* KrF3 (P21/c), at 1 GPa: rVV10 (remark: without LO-TO splitting) highest zone-center phonon frequency 551 cm⁻¹
* AgTeS2 (Pmn21): SCAN+rVV10 computed band gap 0.0 eV
* C12H8O4S4 (C2221), -2.4% biaxial strain in the (001) plane: rVV10 energy relative to the unstrained cell 3.374 meV/atom, mean in-plane stress, positive in tension -2.327 GPa
* Hf2RuAl3 (P63/mmc): PET-OMat-S (machine-learned potential) elastic constant C44 104.4 GPa, Poisson's ratio (Hill average) 0.240, longitudinal speed of sound in a polycrystal 5.340 km/s, transverse speed of sound in a polycrystal 3.124 km/s, elastic Debye temperature 402.3 K